Calculated properties

* hydrogen diffusion along the Σ5 (310)[001] symmetric tilt grain boundary in fcc iridium: GGA-PBEsol (remark: the same calculation in r2SCAN missed its lab check) segregation energy from its most stable site in bulk Ir (negative if bound) -0.76 eV